Simulation summary

RbCrSn2Cl8 (space group P-1)
functional: r2SCAN+U+rVV10
magnitude of m$_{s}$(Cr) with SOC: 2.73 Bohr magnetons

BeFe2PaO6 (space group P1)
functional: HSE06 hybrid DFT
theoretical energy gap: 1.89 eV